Relaxed structures from a DFT study of C on Si's site at the C core of the basal 30° Shockley partial in SiC (P63mc)

They can include metastable forms and reference structures, such as a clean host or a free molecule. Learned potentials proposed many of the starting structures, and made any amorphous part.

The defect in the dipole's cell (C449Si447), relaxed in r2SCAN:
896
Lattice="19.1785 -20.1684 -0.681 18.2296 20.1684 0.7312 0 0 12.3107" pbc="T T T"
Si 20.814 -2.199 0.135
C 15.386 -0.343 0.093
Si 11.803 0.263 0.097
C 17.271 -17.957 0.192
Si 20.839 -17.333 0.195
C 20.888 -15.442 0.249
C 20.896 -5.352 0.245
Si 19.104 -4.729 0.234
C 19.048 -2.834 0.163
C 24.43 -2.799 0.187
Si 15.486 -2.232 0.206
Si 26.207 -2.137 0.197
C 15.552 -15.435 0.287
Si 19.114 -14.809 0.261
C 19.141 -12.914 0.292
C 24.498 -12.921 0.314
Si 15.584 -12.288 0.326
Si 20.924 -12.289 0.292
C 15.592 -10.404 0.327
C 20.932 -10.397 0.303
Si 17.369 -9.774 0.305
Si 22.713 -9.76 0.323
C 17.363 -7.882 0.288
C 22.706 -7.859 0.318
Si 15.584 -7.266 0.305
Si 20.918 -7.243 0.286
C 15.566 -5.385 0.28
Si 13.785 -4.777 0.333
Si 24.472 -4.695 0.279
C 13.749 -2.902 0.315
C 13.805 -12.904 0.366
C 10.257 -10.389 0.429
C 26.286 -10.401 0.382
Si 12.036 -9.773 0.379
Si 28.07 -9.768 0.447
C 12.034 -7.89 0.363
Si 10.257 -7.276 0.419
Si 26.285 -7.21 0.391
C 10.255 -5.399 0.427
C 26.28 -5.299 0.359
Si 10.239 -2.334 0.444
C 28.066 -7.856 0.475
Si 8.479 -4.782 0.51
Si 29.896 -4.7 0.543
C 10.229 -0.516 0.46
C 31.674 -5.352 0.596
C 8.481 -2.912 0.568
C 29.941 -2.802 0.604
C 3.235 -2.839 0.666
Si 5.02 -2.216 0.65
Si 31.755 -2.193 0.69
C 5.113 -0.321 0.737
C 31.881 -0.298 0.838
Si 3.348 0.314 0.769
Si 8.639 0.278 0.768
Si 35.424 0.32 0.839
Si 30.142 0.344 0.911
C 3.432 2.204 0.872
Si 7.041 2.807 0.945
C 8.826 2.146 1.008
C 30.201 2.242 1.026
Si 33.74 2.845 0.962
C 7.082 4.698 0.996
Si 5.298 5.346 0.965
Si 7.109 7.864 1.038
Si 28.479 2.971 1.143
Si 10.69 5.294 1.114
Si 32.017 5.374 1.071
C 10.686 7.209 1.118
C 12.486 4.668 1.238
C 28.489 4.827 1.164
Si 26.708 5.421 1.241
C 26.707 7.299 1.232
Si 12.469 7.842 1.192
Si 28.487 7.906 1.174
C 12.464 9.746 1.208
Si 24.928 10.405 1.227
C 24.934 12.289 1.222
Si 12.473 12.921 1.245
C 24.995 2.253 1.315
Si 12.511 2.77 1.326
C 23.18 4.754 1.321
Si 16.069 5.341 1.314
Si 21.401 5.373 1.339
C 16.047 7.238 1.273
C 21.383 7.266 1.307
Si 17.824 7.873 1.298
Si 23.153 7.899 1.283
C 17.817 9.762 1.289
C 23.151 9.78 1.266
Si 14.247 10.385 1.256
Si 19.596 10.399 1.291
C 14.253 12.287 1.279
C 19.605 12.293 1.299
Si 17.829 12.914 1.307
Si 23.163 12.915 1.269
C 17.856 14.804 1.339
C 23.184 14.8 1.3
Si 16.084 15.437 1.338
Si 21.419 15.436 1.338
Si 25.07 0.353 1.437
C 14.33 2.178 1.411
C 19.699 2.215 1.425
Si 17.91 2.834 1.42
Si 23.22 2.865 1.371
C 17.859 4.723 1.35
C 16.136 17.333 1.401
Si 17.928 17.964 1.418
C 23.338 -0.296 1.527
Si 19.801 0.32 1.534
C 18.007 19.859 1.496
C 18.053 -0.323 1.576
Si 14.455 0.287 1.608
C 19.933 -17.959 1.72
Si 18.168 -17.329 1.739
C 16.395 -2.851 1.743
C 21.727 -2.821 1.698
Si 18.148 -2.211 1.691
Si 23.498 -2.18 1.691
C 12.691 -0.371 1.737
C 18.215 -15.439 1.794
Si 16.446 -14.806 1.825
Si 21.788 -14.811 1.798
C 21.816 -12.913 1.829
Si 18.251 -12.29 1.836
C 18.26 -10.402 1.842
Si 20.038 -9.767 1.84
C 20.031 -7.871 1.827
Si 18.248 -7.254 1.82
C 18.226 -5.366 1.786
C 23.581 -5.333 1.821
Si 16.442 -4.743 1.801
Si 21.78 -4.717 1.778
C 27.206 -2.721 1.817
Si 12.838 -2.255 1.836
C 16.47 -12.913 1.856
Si 12.923 -12.276 1.916
Si 23.603 -12.29 1.85
C 12.927 -10.398 1.91
C 23.608 -10.393 1.869
Si 14.704 -9.775 1.871
Si 25.392 -9.757 1.912
C 14.699 -7.888 1.854
C 25.387 -7.846 1.919
Si 12.918 -7.28 1.894
Si 23.597 -7.228 1.862
C 12.904 -5.404 1.886
Si 27.191 -4.654 1.904
Si 9.365 -9.772 1.976
C 9.365 -7.896 1.964
Si 7.591 -7.275 2.027
Si 28.966 -7.225 2.031
Si 11.127 -4.789 1.966
C 11.097 -2.898 1.996
C 7.598 -5.402 2.054
C 28.976 -5.318 2.05
Si 5.839 -4.748 2.112
Si 7.648 -2.253 2.142
Si 29.052 -2.159 2.145
Si 32.583 -4.724 2.159
C 5.87 -2.856 2.176
C 32.635 -2.826 2.228
Si 2.357 -2.206 2.216
Si 34.435 -2.202 2.267
C 7.741 -0.357 2.27
C 2.433 -0.311 2.289
Si 0.675 0.319 2.314
Si 5.989 0.298 2.308
Si 27.634 0.55 2.348
C 34.524 -0.306 2.366
Si 32.764 0.329 2.403
C 6.111 2.187 2.449
Si 4.336 2.829 2.433
C 29.274 -0.293 2.456
C 32.846 2.219 2.497
C 4.388 4.721 2.488
Si 9.771 2.738 2.619
Si 31.092 2.861 2.567
C 9.786 4.653 2.623
C 31.124 4.75 2.616
Si 7.995 5.317 2.558
C 8.005 7.227 2.582
Si 9.79 7.851 2.647
C 27.618 2.369 2.706
Si 29.369 5.418 2.695
C 13.371 7.225 2.747
C 29.376 7.296 2.705
C 9.786 9.756 2.675
Si 11.57 10.389 2.739
Si 25.849 2.918 2.825
C 25.825 4.792 2.798
Si 13.39 5.323 2.779
Si 24.052 5.398 2.844
C 18.718 7.254 2.844
C 24.042 7.284 2.82
Si 15.151 7.861 2.801
Si 20.492 7.885 2.843
Si 25.816 7.906 2.777
C 15.143 9.755 2.801
C 20.486 9.771 2.828
C 25.815 9.781 2.76
Si 16.925 10.392 2.825
Si 22.263 10.405 2.809
C 11.57 12.298 2.769
C 16.933 12.29 2.841
C 22.271 12.294 2.811
Si 15.154 12.913 2.828
Si 20.498 12.917 2.839
C 11.594 2.127 2.868
C 22.352 2.23 2.929
Si 15.232 2.819 2.937
Si 20.572 2.847 2.95
C 15.185 4.708 2.854
C 20.523 4.736 2.89
Si 18.741 5.359 2.883
C 15.18 14.806 2.861
C 20.522 14.804 2.87
Si 18.754 15.437 2.888
C 18.802 17.331 2.946
C 26.052 -0.247 2.99
Si 22.441 0.336 3.047
C 17.032 2.204 2.97
C 15.409 -0.337 3.142
C 20.693 -0.311 3.095
Si 17.149 0.309 3.092
C 19.048 -2.833 3.246
Si 20.812 -2.198 3.217
C 17.271 -17.957 3.27
Si 20.832 -17.33 3.273
C 20.885 -15.439 3.327
Si 19.111 -14.808 3.339
C 20.895 -5.352 3.325
Si 19.104 -4.728 3.314
C 24.446 -2.786 3.263
Si 15.496 -2.225 3.271
Si 26.235 -2.117 3.281
Si 11.781 0.245 3.292
C 15.553 -15.435 3.364
C 13.806 -12.905 3.444
C 19.139 -12.912 3.37
C 24.497 -12.919 3.391
Si 15.585 -12.29 3.404
Si 20.923 -12.287 3.37
C 15.593 -10.406 3.404
C 20.931 -10.396 3.382
Si 17.37 -9.773 3.382
Si 22.713 -9.761 3.402
C 12.035 -7.898 3.444
C 17.364 -7.881 3.365
C 22.705 -7.86 3.396
Si 15.586 -7.264 3.383
Si 20.917 -7.243 3.364
C 15.568 -5.379 3.356
C 26.282 -5.298 3.435
Si 13.789 -4.766 3.399
Si 24.478 -4.688 3.357
C 13.754 -2.877 3.358
C 10.256 -10.39 3.508
C 26.286 -10.4 3.46
Si 12.037 -9.778 3.458
Si 28.07 -9.767 3.525
Si 10.252 -7.296 3.495
Si 26.285 -7.21 3.468
C 10.247 -5.431 3.505
C 28.067 -7.855 3.552
Si 8.478 -4.793 3.592
Si 29.895 -4.701 3.626
Si 10.233 -2.33 3.603
C 31.674 -5.352 3.674
C 8.475 -2.918 3.656
C 3.219 -2.843 3.743
C 29.937 -2.804 3.694
Si 4.994 -2.218 3.73
Si 31.75 -2.188 3.775
C 5.059 -0.322 3.813
Si 3.318 0.316 3.845
C 31.862 -0.294 3.934
Si 8.577 0.262 3.868
Si 35.427 0.321 3.916
Si 30.103 0.352 4.006
C 3.421 2.207 3.95
Si 7.026 2.809 4.023
Si 33.74 2.845 4.039
Si 5.295 5.348 4.042
C 8.802 2.142 4.084
C 30.204 2.24 4.11
C 7.076 4.701 4.073
Si 32.018 5.374 4.148
Si 7.108 7.865 4.116
C 10.209 -0.513 4.155
Si 28.473 2.928 4.23
C 28.485 4.803 4.246
Si 10.694 5.302 4.187
C 10.688 7.215 4.194
C 12.497 4.688 4.309
Si 26.71 5.416 4.319
C 26.708 7.296 4.31
Si 12.471 7.85 4.273
Si 28.486 7.906 4.252
C 12.465 9.751 4.287
C 23.149 9.778 4.343
Si 14.249 10.387 4.334
Si 24.926 10.401 4.307
C 24.93 12.282 4.304
Si 12.473 12.921 4.323
Si 23.16 12.911 4.349
C 24.995 2.262 4.39
Si 12.529 2.797 4.388
Si 23.22 2.866 4.446
C 17.86 4.724 4.43
C 23.179 4.754 4.398
Si 16.072 5.347 4.393
Si 21.401 5.373 4.417
C 16.049 7.243 4.352
C 21.381 7.265 4.384
Si 17.825 7.875 4.376
Si 23.152 7.898 4.361
C 17.818 9.764 4.367
Si 19.597 10.399 4.369
C 14.254 12.289 4.357
C 19.606 12.293 4.378
Si 17.83 12.915 4.385
C 17.857 14.805 4.418
C 23.176 14.793 4.379
Si 16.084 15.437 4.416
Si 21.412 15.433 4.416
Si 25.109 0.37 4.498
C 14.35 2.192 4.482
C 19.699 2.216 4.505
Si 17.911 2.835 4.5
C 16.137 17.333 4.478
Si 17.928 17.964 4.496
C 23.359 -0.288 4.588
Si 19.791 0.32 4.618
C 18.009 19.859 4.575
C 18.035 -0.319 4.663
Si 14.53 0.299 4.664
C 19.932 -17.958 4.8
Si 18.167 -17.329 4.819
C 16.383 -2.839 4.826
C 21.731 -2.818 4.774
Si 18.141 -2.207 4.772
Si 23.503 -2.173 4.764
C 12.844 -0.368 4.752
C 18.214 -15.439 4.873
Si 16.445 -14.806 4.904
Si 21.786 -14.808 4.876
C 16.47 -12.913 4.935
C 21.815 -12.911 4.907
Si 18.25 -12.289 4.915
Si 23.604 -12.29 4.929
C 18.259 -10.401 4.921
C 23.609 -10.393 4.947
Si 14.708 -9.778 4.949
Si 20.037 -9.767 4.918
C 14.707 -7.894 4.931
C 20.029 -7.87 4.905
Si 18.246 -7.251 4.898
Si 23.597 -7.228 4.938
C 18.222 -5.363 4.864
C 23.582 -5.333 4.895
Si 16.437 -4.735 4.881
Si 21.783 -4.715 4.855
C 27.197 -2.73 4.898
Si 12.873 -2.26 4.894
Si 12.924 -12.276 4.994
C 12.929 -10.399 4.989
Si 25.393 -9.757 4.99
C 9.363 -7.898 5.046
C 25.388 -7.845 4.997
Si 12.932 -7.287 4.97
C 12.932 -5.417 4.959
Si 11.156 -4.843 5.024
Si 27.189 -4.657 4.982
C 11.17 -3.014 5.022
Si 9.364 -9.774 5.057
Si 7.59 -7.277 5.106
Si 28.965 -7.226 5.11
C 7.593 -5.404 5.133
C 28.974 -5.322 5.129
Si 5.832 -4.753 5.189
Si 32.585 -4.725 5.236
C 5.846 -2.866 5.25
Si 7.604 -2.248 5.209
Si 29.023 -2.148 5.224
C 32.64 -2.829 5.304
Si 2.356 -2.207 5.3
Si 34.438 -2.202 5.344
C 7.608 -0.356 5.319
C 2.433 -0.311 5.38
C 34.532 -0.307 5.442
Si 0.674 0.319 5.399
Si 5.923 0.306 5.38
C 29.162 -0.263 5.517
Si 32.777 0.33 5.472
C 6.093 2.193 5.524
Si 4.328 2.836 5.51
C 32.849 2.22 5.574
Si 31.096 2.863 5.641
C 4.384 4.725 5.565
Si 7.997 5.316 5.631
Si 9.786 2.747 5.67
C 9.79 4.659 5.691
C 31.126 4.751 5.693
C 8.005 7.226 5.659
Si 9.79 7.852 5.724
C 27.589 2.373 5.779
Si 29.371 5.421 5.765
C 13.371 7.225 5.829
C 29.376 7.297 5.78
C 9.786 9.756 5.753
C 25.814 9.779 5.839
Si 11.569 10.39 5.818
C 11.57 12.298 5.847
C 10.237 -0.518 5.895
C 11.623 2.161 5.904
Si 25.835 2.929 5.9
C 15.185 4.714 5.935
C 25.819 4.798 5.878
Si 13.389 5.323 5.861
Si 24.048 5.401 5.922
C 18.719 7.254 5.923
C 24.04 7.285 5.898
Si 15.151 7.862 5.881
Si 20.492 7.885 5.921
Si 25.816 7.905 5.855
C 15.143 9.756 5.879
C 20.486 9.771 5.907
Si 16.925 10.392 5.904
Si 22.263 10.405 5.888
C 16.933 12.29 5.919
C 22.271 12.294 5.892
Si 15.154 12.913 5.907
Si 20.498 12.916 5.919
C 15.182 14.806 5.939
C 25.945 -0.284 6.047
C 22.355 2.231 6.007
Si 15.233 2.827 6.016
Si 20.573 2.847 6.028
C 20.524 4.736 5.968
Si 18.742 5.36 5.962
C 20.522 14.804 5.952
Si 18.753 15.437 5.968
C 18.801 17.331 6.027
Si 22.452 0.336 6.115
Si 27.589 0.554 6.142
C 17.029 2.208 6.051
C 20.701 -0.31 6.169
Si 11.849 0.285 6.166
Si 17.13 0.315 6.193
C 17.271 -17.957 6.349
C 19.048 -2.832 6.322
C 24.43 -2.799 6.342
Si 20.814 -2.198 6.293
C 15.371 -0.319 6.259
Si 20.835 -17.331 6.353
C 15.552 -15.435 6.443
C 20.886 -15.44 6.406
Si 19.112 -14.808 6.417
C 19.14 -12.912 6.448
Si 20.924 -12.288 6.448
C 17.361 -7.877 6.444
Si 20.917 -7.242 6.442
C 15.56 -5.369 6.435
C 20.895 -5.352 6.401
Si 19.104 -4.727 6.391
Si 24.472 -4.695 6.435
Si 15.487 -2.207 6.362
Si 26.207 -2.136 6.353
C 13.805 -12.904 6.523
C 24.5 -12.923 6.468
Si 15.584 -12.289 6.483
C 15.593 -10.405 6.484
C 20.931 -10.396 6.46
C 26.287 -10.402 6.538
Si 12.037 -9.776 6.535
Si 17.368 -9.771 6.461
Si 22.713 -9.76 6.48
C 12.035 -7.895 6.518
C 22.705 -7.859 6.474
Si 15.581 -7.258 6.46
Si 26.285 -7.21 6.547
C 26.28 -5.299 6.514
Si 13.78 -4.742 6.484
C 13.736 -2.83 6.458
Si 10.258 -2.324 6.486
C 10.257 -10.391 6.587
Si 28.07 -9.768 6.603
C 28.067 -7.856 6.631
Si 10.253 -7.291 6.575
C 10.251 -5.424 6.577
Si 8.486 -4.78 6.657
Si 29.896 -4.699 6.698
C 8.494 -2.901 6.697
C 31.674 -5.352 6.751
C 3.226 -2.842 6.827
C 29.941 -2.802 6.76
Si 5.005 -2.216 6.814
Si 31.755 -2.192 6.846
Si 8.669 0.245 6.76
C 5.075 -0.323 6.917
Si 3.328 0.315 6.94
C 31.881 -0.298 6.993
Si 35.424 0.321 6.997
C 3.425 2.206 7.032
Si 30.143 0.344 7.067
C 8.835 2.119 7.127
Si 7.043 2.792 7.086
Si 33.74 2.845 7.119
C 7.086 4.689 7.146
Si 5.3 5.342 7.118
C 30.202 2.242 7.182
Si 32.017 5.374 7.227
Si 7.11 7.863 7.193
Si 28.479 2.971 7.298
C 28.489 4.827 7.32
Si 10.692 5.299 7.263
C 10.687 7.212 7.271
Si 28.487 7.905 7.33
Si 12.516 2.782 7.45
C 12.486 4.676 7.392
Si 26.708 5.421 7.396
C 16.049 7.243 7.432
C 26.707 7.298 7.388
Si 12.47 7.848 7.353
Si 23.153 7.899 7.439
C 12.464 9.749 7.366
C 17.817 9.764 7.445
C 23.15 9.779 7.423
Si 14.248 10.386 7.413
Si 19.597 10.399 7.447
Si 24.927 10.403 7.387
C 14.254 12.288 7.435
C 24.932 12.287 7.386
Si 12.473 12.921 7.401
Si 23.162 12.913 7.43
C 24.995 2.253 7.471
Si 23.22 2.865 7.527
C 17.86 4.725 7.509
C 23.179 4.754 7.477
Si 16.072 5.347 7.474
Si 21.401 5.373 7.496
C 21.382 7.265 7.463
Si 17.825 7.875 7.455
C 19.605 12.293 7.457
Si 17.829 12.914 7.464
C 17.856 14.804 7.497
C 23.18 14.796 7.463
Si 16.084 15.437 7.495
Si 21.415 15.434 7.497
Si 25.07 0.353 7.593
C 14.334 2.208 7.561
C 19.698 2.216 7.582
Si 17.91 2.836 7.579
C 16.136 17.333 7.558
Si 17.927 17.964 7.577
C 18.044 -0.32 7.736
C 23.339 -0.296 7.683
Si 19.796 0.321 7.693
C 18.006 19.859 7.658
Si 18.143 -2.209 7.849
Si 23.499 -2.18 7.846
Si 14.413 0.329 7.769
C 19.934 -17.959 7.879
Si 18.169 -17.329 7.897
C 18.222 -5.363 7.941
Si 21.781 -4.717 7.934
C 16.385 -2.843 7.9
C 21.727 -2.821 7.854
C 12.577 -0.25 7.899
C 18.216 -15.44 7.95
Si 16.446 -14.806 7.981
Si 21.792 -14.813 7.953
C 16.471 -12.913 8.013
C 21.818 -12.914 7.984
Si 18.251 -12.289 7.992
Si 23.605 -12.292 8.006
C 18.259 -10.4 7.998
C 23.609 -10.394 8.024
Si 14.704 -9.773 8.026
Si 20.037 -9.766 7.996
C 14.698 -7.884 8.007
C 20.029 -7.87 7.983
Si 12.919 -7.271 8.043
Si 18.246 -7.251 7.976
Si 23.597 -7.229 8.017
C 12.905 -5.391 8.029
C 23.581 -5.333 7.976
Si 16.438 -4.736 7.956
C 27.207 -2.721 7.972
Si 12.808 -2.191 7.989
Si 12.923 -12.275 8.072
C 12.928 -10.397 8.066
Si 9.365 -9.77 8.135
Si 25.393 -9.758 8.068
C 9.366 -7.893 8.125
C 25.387 -7.847 8.075
Si 11.132 -4.776 8.087
Si 27.191 -4.654 8.059
C 11.103 -2.89 8.057
Si 7.596 -7.264 8.185
Si 28.966 -7.225 8.187
C 7.61 -5.383 8.212
C 28.976 -5.319 8.206
Si 5.848 -4.741 8.266
Si 32.583 -4.724 8.315
C 5.891 -2.849 8.325
Si 7.678 -2.235 8.276
Si 29.052 -2.16 8.3
C 32.634 -2.826 8.384
Si 2.359 -2.206 8.378
Si 34.434 -2.202 8.424
C 7.828 -0.348 8.364
Si 6.041 0.295 8.442
C 2.434 -0.311 8.462
C 34.523 -0.307 8.524
Si 0.676 0.319 8.479
Si 27.634 0.55 8.503
C 29.274 -0.293 8.611
Si 32.764 0.329 8.559
C 6.129 2.183 8.6
Si 4.348 2.823 8.586
C 4.394 4.716 8.642
C 32.845 2.219 8.653
Si 9.769 2.727 8.731
Si 31.092 2.861 8.723
Si 7.998 5.309 8.708
C 8.007 7.221 8.736
C 9.792 4.641 8.764
C 31.124 4.75 8.772
Si 9.791 7.846 8.803
C 9.786 9.752 8.831
C 11.522 0.409 8.859
C 11.569 1.989 8.916
C 27.618 2.369 8.861
Si 13.383 5.308 8.938
Si 29.369 5.418 8.851
C 13.369 7.216 8.906
C 29.376 7.296 8.861
Si 25.817 7.906 8.934
C 25.816 9.78 8.917
Si 11.569 10.389 8.896
C 11.57 12.297 8.925
Si 25.85 2.918 8.98
C 15.183 4.708 9.014
C 20.523 4.736 9.046
C 25.826 4.792 8.954
Si 18.741 5.36 9.04
Si 24.052 5.398 8.999
C 18.719 7.254 9.001
C 24.042 7.284 8.976
Si 15.149 7.858 8.959
Si 20.492 7.885 8.999
C 15.141 9.753 8.957
C 20.486 9.771 8.984
Si 16.924 10.391 8.981
Si 22.263 10.406 8.966
C 16.932 12.289 8.997
C 22.27 12.295 8.97
Si 15.153 12.913 8.985
Si 20.498 12.917 8.997
C 15.18 14.806 9.018
C 20.522 14.804 9.03
Si 18.754 15.437 9.046
C 26.052 -0.247 9.146
C 17.024 2.204 9.127
C 22.351 2.23 9.085
Si 15.226 2.822 9.096
Si 20.571 2.847 9.106
C 18.803 17.331 9.105
C 20.693 -0.311 9.249
Si 17.126 0.309 9.248
Si 22.441 0.336 9.202
C 15.367 -0.337 9.292
C 17.271 -17.957 9.426
Si 20.842 -17.334 9.428
C 19.046 -2.834 9.4
C 24.447 -2.786 9.418
Si 15.475 -2.224 9.425
Si 20.811 -2.199 9.372
Si 26.235 -2.117 9.436
C 15.553 -15.435 9.52
C 20.89 -15.443 9.482
Si 19.114 -14.81 9.494
C 19.141 -12.914 9.525
C 24.499 -12.922 9.546
Si 20.925 -12.289 9.525
C 20.931 -10.397 9.537
Si 17.368 -9.771 9.538
C 17.36 -7.878 9.521
Si 15.58 -7.259 9.537
Si 20.917 -7.243 9.52
C 15.558 -5.372 9.509
C 20.894 -5.352 9.48
Si 13.776 -4.752 9.547
Si 19.102 -4.728 9.469
Si 24.479 -4.689 9.512
C 13.722 -2.857 9.508
C 10.495 -0.321 9.485
C 13.806 -12.904 9.6
Si 15.585 -12.288 9.56
C 15.592 -10.403 9.56
C 26.287 -10.403 9.615
Si 12.037 -9.771 9.612
Si 22.713 -9.762 9.557
C 12.035 -7.888 9.595
C 22.704 -7.861 9.551
Si 10.258 -7.275 9.647
Si 26.285 -7.211 9.623
C 10.261 -5.399 9.648
C 26.283 -5.299 9.59
Si 10.327 -2.222 9.622
C 10.257 -10.387 9.664
Si 28.07 -9.769 9.68
C 28.067 -7.856 9.707
Si 8.507 -4.747 9.738
C 31.673 -5.353 9.829
Si 29.894 -4.701 9.781
C 8.545 -2.847 9.79
C 29.937 -2.804 9.85
C 3.238 -2.838 9.899
Si 5.024 -2.214 9.883
Si 31.75 -2.188 9.931
Si 8.762 0.303 9.948
C 5.124 -0.32 9.968
Si 3.355 0.314 10.003
C 31.861 -0.294 10.09
Si 35.426 0.321 10.073
C 3.437 2.203 10.106
Si 30.102 0.352 10.162
C 8.837 2.164 10.23
Si 7.048 2.804 10.173
Si 33.74 2.845 10.195
C 7.084 4.697 10.227
Si 5.301 5.344 10.196
C 30.204 2.24 10.266
Si 10.691 5.279 10.339
Si 32.018 5.374 10.304
C 10.687 7.199 10.348
Si 7.11 7.861 10.27
Si 28.473 2.928 10.385
C 12.476 4.616 10.441
C 28.485 4.803 10.401
Si 12.468 7.842 10.428
Si 28.487 7.908 10.408
C 12.463 9.745 10.443
C 24.995 2.262 10.545
Si 12.502 2.683 10.519
Si 26.711 5.416 10.474
C 16.049 7.238 10.509
C 21.383 7.266 10.54
C 26.709 7.296 10.466
Si 17.825 7.873 10.533
Si 23.153 7.899 10.516
C 17.816 9.763 10.523
C 23.151 9.78 10.499
Si 14.246 10.384 10.49
Si 19.596 10.399 10.525
Si 24.928 10.406 10.462
C 14.253 12.287 10.513
C 19.605 12.293 10.534
C 24.933 12.289 10.459
Si 12.473 12.92 10.479
Si 17.828 12.914 10.541
Si 23.163 12.916 10.504
C 23.185 14.801 10.535
C 14.334 2.162 10.631
Si 23.22 2.867 10.601
C 17.859 4.722 10.586
C 23.179 4.755 10.553
Si 16.069 5.342 10.551
Si 21.402 5.374 10.572
C 17.856 14.804 10.574
Si 16.084 15.437 10.572
Si 21.42 15.436 10.572
C 16.137 17.333 10.634
C 23.359 -0.288 10.742
Si 25.11 0.37 10.653
C 19.696 2.214 10.66
Si 17.906 2.832 10.656
Si 17.928 17.964 10.653
C 18.008 19.859 10.734
C 18.03 -0.323 10.81
Si 14.492 0.282 10.82
Si 19.788 0.319 10.769
C 21.732 -2.819 10.928
Si 18.136 -2.211 10.924
Si 23.504 -2.173 10.918
C 19.937 -17.96 10.954
Si 18.17 -17.331 10.973
C 18.216 -15.44 11.028
Si 21.792 -14.813 11.031
C 18.22 -5.364 11.019
Si 16.433 -4.74 11.034
Si 21.783 -4.715 11.01
C 16.375 -2.845 10.974
Si 16.446 -14.806 11.059
C 16.47 -12.913 11.09
C 21.817 -12.914 11.062
Si 12.924 -12.274 11.149
Si 18.251 -12.29 11.069
Si 23.605 -12.291 11.083
C 12.928 -10.396 11.143
C 18.259 -10.402 11.075
C 23.609 -10.394 11.102
Si 14.704 -9.773 11.103
Si 20.038 -9.767 11.073
Si 25.393 -9.758 11.145
C 14.699 -7.886 11.085
C 20.029 -7.871 11.06
Si 12.922 -7.272 11.123
Si 18.245 -7.253 11.054
Si 23.597 -7.229 11.093
C 12.912 -5.394 11.111
C 23.582 -5.333 11.05
Si 27.189 -4.658 11.137
C 27.197 -2.731 11.053
Si 12.868 -2.301 11.09
C 12.871 -0.475 11.134
Si 9.367 -9.765 11.211
C 9.369 -7.884 11.199
C 25.388 -7.846 11.152
Si 11.135 -4.783 11.175
C 11.12 -2.909 11.178
Si 7.596 -7.263 11.255
Si 28.965 -7.226 11.265
C 7.609 -5.384 11.276
C 28.974 -5.322 11.284
Si 5.848 -4.74 11.341
Si 32.585 -4.725 11.391
C 5.888 -2.849 11.4
Si 7.67 -2.231 11.359
Si 29.023 -2.148 11.379
C 32.639 -2.829 11.459
Si 2.365 -2.206 11.451
Si 34.437 -2.202 11.499
C 2.449 -0.311 11.528
C 7.791 -0.339 11.456
Si 6.024 0.303 11.522
C 34.53 -0.307 11.597
Si 0.683 0.318 11.551
Si 32.775 0.33 11.628
C 29.161 -0.263 11.672
C 6.124 2.189 11.68
C 32.849 2.22 11.73
Si 4.346 2.827 11.665
C 4.392 4.719 11.72
Si 9.784 2.74 11.842
Si 31.096 2.863 11.797
C 31.126 4.751 11.848
Si 7.998 5.314 11.79
C 8.005 7.224 11.815
C 27.589 2.372 11.934
C 9.789 4.651 11.855
Si 29.371 5.421 11.92
C 29.377 7.297 11.935
Si 9.791 7.845 11.879
C 9.786 9.752 11.908
C 25.82 4.799 12.033
Si 13.375 5.287 12.004
C 13.364 7.202 11.976
Si 15.146 7.853 12.033
Si 25.817 7.907 12.01
C 15.139 9.749 12.034
C 25.817 9.783 11.992
Si 11.569 10.388 11.973
Si 22.263 10.406 12.043
C 11.569 12.297 12.002
C 22.272 12.296 12.045
C 11.608 2.126 12.079
Si 25.835 2.929 12.055
C 15.178 4.696 12.087
C 20.525 4.735 12.122
Si 18.742 5.359 12.116
Si 24.049 5.402 12.077
C 18.72 7.253 12.078
C 24.041 7.287 12.053
Si 20.492 7.885 12.076
C 20.486 9.771 12.061
Si 16.923 10.389 12.059
C 16.932 12.287 12.074
Si 15.153 12.912 12.062
Si 20.499 12.918 12.073
C 15.181 14.805 12.095
C 20.524 14.806 12.105
Si 18.755 15.437 12.122
C 25.945 -0.284 12.202
C 17.023 2.2 12.206
C 22.355 2.23 12.161
Si 15.218 2.806 12.172
Si 20.573 2.846 12.182
C 18.807 17.332 12.181
C 20.701 -0.311 12.32
Si 17.136 0.306 12.34
Si 22.452 0.336 12.269
Si 27.588 0.554 12.297
